Simulation summary

## Y2O2(O2) (#164), gap: G0W0
the Bethe-Salpeter equation (on r2SCAN's bands) results
binding energy of the lowest singlet exciton by the Bethe-Salpeter equation: 1.831 eV
height of the first bright exciton above the lowest singlet: 0.000 meV
separation of the lowest singlet from the first that isn't dark: 0.000 meV
total oscillator strength of the first bright exciton: 0.30 per nm³
best-polarised oscillator strength of the first bright exciton: 0.5 per nm³
height of the lowest singlet exciton above the lowest triplet: 1013.0 meV

## RbCO2Cl (#12), gap: G0W0
the Bethe-Salpeter equation (on r2SCAN's bands) results
binding energy of the lowest singlet exciton by the Bethe-Salpeter equation: 1.934 eV
height of the first bright exciton above the lowest singlet: 493 meV
separation of the lowest singlet from the first that isn't dark: 346 meV
total oscillator strength of the first bright exciton: 0.67 per nm³
best-polarised oscillator strength of the first bright exciton: 2.0 per nm³
height of the lowest singlet exciton above the lowest triplet: 1207.4 meV

## α-UO3 (#164)
the Bethe-Salpeter equation (on r2SCAN's bands) results
binding energy of the lowest singlet exciton by the Bethe-Salpeter equation: 0.283 eV
height of the first bright exciton above the lowest singlet: 19 meV
total oscillator strength of the first bright exciton: 3.46 per nm³
best-polarised oscillator strength of the first bright exciton: 5.2 per nm³
height of the lowest singlet exciton above the lowest triplet: 22.8 meV

## Cs2NaPtH5 (#123)
the Bethe-Salpeter equation (on r2SCAN's bands) results
binding energy of the lowest singlet exciton by the Bethe-Salpeter equation: 0.381 eV
separation of the lowest singlet from the first that isn't dark: 0.000 meV

## NH4BF4 (Pnma), gap: G0W0
the Bethe-Salpeter equation (on r2SCAN's bands) results
binding energy of the lowest singlet exciton by the Bethe-Salpeter equation: 1.854 eV
height of the first bright exciton above the lowest singlet: 627 meV
separation of the lowest singlet from the first that isn't dark: 20 meV
total oscillator strength of the first bright exciton: 2.95 per nm³
best-polarised oscillator strength of the first bright exciton: 8.8 per nm³
height of the lowest singlet exciton above the lowest triplet: 160.5 meV

## CaGeP2S6 (#4), gap: HSE06
the Bethe-Salpeter equation (on r2SCAN's bands) results
binding energy of the lowest singlet exciton by the Bethe-Salpeter equation: 0.422 eV
height of the first bright exciton above the lowest singlet: 315 meV
separation of the lowest singlet from the first that isn't dark: 0.000 meV
height of the lowest singlet exciton above the lowest triplet: 230.3 meV

## RbYS2 (#166)
the Bethe-Salpeter equation (on r2SCAN's bands) results
binding energy of the lowest singlet exciton by the Bethe-Salpeter equation: 0.526 eV
height of the first bright exciton above the lowest singlet: 0.000 meV
separation of the lowest singlet from the first that isn't dark: 0.000 meV
total oscillator strength of the first bright exciton: 0.49 per nm³
best-polarised oscillator strength of the first bright exciton: 0.7 per nm³
height of the lowest singlet exciton above the lowest triplet: 128.6 meV

## KLiO (Cmce)
the Bethe-Salpeter equation (on r2SCAN's bands) results
binding energy of the lowest singlet exciton by the Bethe-Salpeter equation: 0.744 eV
height of the first bright exciton above the lowest singlet: 0.000 meV
separation of the lowest singlet from the first that isn't dark: 0.000 meV
total oscillator strength of the first bright exciton: 0.57 per nm³
best-polarised oscillator strength of the first bright exciton: 1.7 per nm³
height of the lowest singlet exciton above the lowest triplet: 74.2 meV

## Na4MgW3O12 (#9), gap: G0W0
the Bethe-Salpeter equation (on r2SCAN's bands) results
binding energy of the lowest singlet exciton by the Bethe-Salpeter equation: 2.458 eV
height of the first bright exciton above the lowest singlet: 682 meV
separation of the lowest singlet from the first that isn't dark: 309 meV
total oscillator strength of the first bright exciton: 0.13 per nm³
best-polarised oscillator strength of the first bright exciton: 0.4 per nm³
height of the lowest singlet exciton above the lowest triplet: 232.5 meV

## ordered Cs0.5Rb0.5Cl (#225)
the Bethe-Salpeter equation (on r2SCAN's bands) results
binding energy of the lowest singlet exciton by the Bethe-Salpeter equation: 0.819 eV
height of the first bright exciton above the lowest singlet: 0.000 meV
separation of the lowest singlet from the first that isn't dark: 0.000 meV
total oscillator strength of the first bright exciton: 15.37 per nm³
best-polarised oscillator strength of the first bright exciton: 15.4 per nm³

## CsPbF3 (R3c)
the Bethe-Salpeter equation (on r2SCAN's bands) results
binding energy of the lowest singlet exciton by the Bethe-Salpeter equation: 0.645 eV
height of the first bright exciton above the lowest singlet: 0.000 meV
total oscillator strength of the first bright exciton: 1.71 per nm³
height of the lowest singlet exciton above the lowest triplet: 363.7 meV

## Ba2WO3F4 (Cc), gap: G0W0
the Bethe-Salpeter equation (on r2SCAN's bands) results
binding energy of the lowest singlet exciton by the Bethe-Salpeter equation: 1.966 eV
height of the first bright exciton above the lowest singlet: 756 meV
separation of the lowest singlet from the first that isn't dark: 110 meV
total oscillator strength of the first bright exciton: 0.27 per nm³
best-polarised oscillator strength of the first bright exciton: 0.8 per nm³
height of the lowest singlet exciton above the lowest triplet: 351.1 meV

## Na2Ti3O7 (P21/m), gap: G0W0
the Bethe-Salpeter equation (on r2SCAN's bands) results
binding energy of the lowest singlet exciton by the Bethe-Salpeter equation: 1.237 eV
height of the first bright exciton above the lowest singlet: 355 meV
separation of the lowest singlet from the first that isn't dark: 202 meV

## Ba2PdThO6 (#225)
the Bethe-Salpeter equation (on r2SCAN's bands) results
binding energy of the lowest singlet exciton by the Bethe-Salpeter equation: 0.825 eV
height of the lowest singlet exciton above the lowest triplet: 372.4 meV

## BaGa2As2O7 (R-3), gap: G0W0
the Bethe-Salpeter equation (on r2SCAN's bands) results
binding energy of the lowest singlet exciton by the Bethe-Salpeter equation: 1.338 eV
height of the first bright exciton above the lowest singlet: 0.000 meV
separation of the lowest singlet from the first that isn't dark: 0.000 meV
total oscillator strength of the first bright exciton: 4.60 per nm³
best-polarised oscillator strength of the first bright exciton: 6.9 per nm³
height of the lowest singlet exciton above the lowest triplet: 829.5 meV

## Hg2MoO2F4 (#5)
the Bethe-Salpeter equation (on r2SCAN's bands) results
binding energy of the lowest singlet exciton by the Bethe-Salpeter equation: 0.521 eV
separation of the lowest singlet from the first that isn't dark: 0.000 meV
height of the lowest singlet exciton above the lowest triplet: 503.3 meV

## KH (#225)
the Bethe-Salpeter equation (on r2SCAN's bands) results
binding energy of the lowest singlet exciton by the Bethe-Salpeter equation: 1.068 eV
height of the first bright exciton above the lowest singlet: 0.000 meV
total oscillator strength of the first bright exciton: 12.15 per nm³
height of the lowest singlet exciton above the lowest triplet: 440.6 meV

## alpha-MgCl2 (#166)
the Bethe-Salpeter equation (on r2SCAN's bands) results
binding energy of the lowest singlet exciton by the Bethe-Salpeter equation: 0.680 eV
height of the first bright exciton above the lowest singlet: 0.000 meV
total oscillator strength of the first bright exciton: 2.66 per nm³
height of the lowest singlet exciton above the lowest triplet: 231.0 meV

## PdZrCl8 (#3)
the Bethe-Salpeter equation (on r2SCAN's bands) results
binding energy of the lowest singlet exciton by the Bethe-Salpeter equation: 1.450 eV
separation of the first bright exciton from the lowest singlet: 861 meV
total oscillator strength of the first bright exciton: 0.10 per nm³
best-polarised oscillator strength of the first bright exciton: 0.3 per nm³
height of the lowest singlet exciton above the lowest triplet: 416.5 meV

## CsZnInCl4 (#62)
the Bethe-Salpeter equation (on r2SCAN's bands) results
binding energy of the lowest singlet exciton by the Bethe-Salpeter equation: 0.886 eV
height of the first bright exciton above the lowest singlet: 252 meV
separation of the lowest singlet from the first that isn't dark: 252 meV
total oscillator strength of the first bright exciton: 2.46 per nm³
best-polarised oscillator strength of the first bright exciton: 7.4 per nm³
height of the lowest singlet exciton above the lowest triplet: 1126.5 meV

## CaCrO4 (I41/amd)
the Bethe-Salpeter equation (on r2SCAN's bands) results
binding energy of the lowest singlet exciton by the Bethe-Salpeter equation: 2.035 eV
height of the first bright exciton above the lowest singlet: 528 meV
total oscillator strength of the first bright exciton: 0.27 per nm³
height of the lowest singlet exciton above the lowest triplet: 432.2 meV

## Hg2SnCl6 (#12)
the Bethe-Salpeter equation (on r2SCAN's bands) results
binding energy of the lowest singlet exciton by the Bethe-Salpeter equation: 0.954 eV
height of the first bright exciton above the lowest singlet: 283 meV
total oscillator strength of the first bright exciton: 0.18 per nm³
best-polarised oscillator strength of the first bright exciton: 0.5 per nm³
height of the lowest singlet exciton above the lowest triplet: 245.6 meV

## Li5NBr2 (#71)
the Bethe-Salpeter equation (on r2SCAN's bands) results
binding energy of the lowest singlet exciton by the Bethe-Salpeter equation: 0.552 eV

## wurtzite LaN (P63mc)
the Bethe-Salpeter equation (on r2SCAN's bands) results
binding energy of the lowest singlet exciton by the Bethe-Salpeter equation: 0.162 eV